First-principles data

| crystal | symmetry | case | functional | remark | γ_surf [J m-2] |
|---|---|---|---|---|---|
| Pt₂ZrAl (331) | Fm3̄m | - | r2SCAN meta-GGA | - | 1.38 |
| AlB2-type BaGa₂ (101̄2) | P6/mmm | - | DFT (PBE) | - | 0.69 |
| Cd2SF2 | P-3m1 | (01-13) surface | r2SCAN+rVV10 | - | 0.73 |
| A15 Mo₃Si (211) | Pm3̄n | - | r2SCAN meta-GGA | - | 2.82 |
| ThSi₂N₂ (011̄1) | P3̄m1 | - | r2SCAN meta-GGA | - | 1.17 |
| Pt₃Ga₇ (110) | Im3̄m | - | r2SCAN+rVV10 | - | 1.37 |
| AuGa (100) | Pnma | - | r2SCAN meta-GGA | - | 0.92 |
| BaRu₂B₂ (101) | Fddd | - | r2SCAN meta-GGA | - | 1.12 |
| AlSbO4 | Pnc2 | (111) surface | r2SCAN+rVV10 | may be polar | 2.00 |
| B2 ScPt (211) | - | - | r2SCAN meta-GGA | - | 1.40 |
| L21 Cu₂ZrAl (331) | - | - | r2SCAN meta-GGA | - | 1.95 |
| Li2AuSn | F-43m | (110) surface | DFT (PBE) | - | 0.65 |